First-principles data

compound & symmetry & method & T$_{vis}$ of a 10 nm metal film from DMFT [%] & paramagnetic gap from the DMFT optics calculation [eV] & DMFT optical conductivity integrated up to 0.5 eV, normalized to the band-structure value [%] & absorption coefficient at a wavelength of 5000 nm from dynamical mean-field theory [per μm] & 5000 nm optical reflectivity within DMFT [%] & α$_{sol}$ (flat surface, DMFT) [%] \\
\hline
LiCu$_{2}$Mn$_{6}$Te$_{9}$ & Pmmn & r²SCAN+DMFT at 600 K with no U on the anions and a fixed double counting & 53 & 0.0 & 57 & 12.5 & 66 & 66 \\
FeCoSi$_{2}$ & R3 & r²SCAN+DMFT at 600 K with a fixed double counting & 28 & 0.0 & 87 & 15.3 & 72 & 55 \\